1. Zr4Sb2O13 (space group No. 9), no spin: r²SCAN calculated min. direct gap 2.77 eV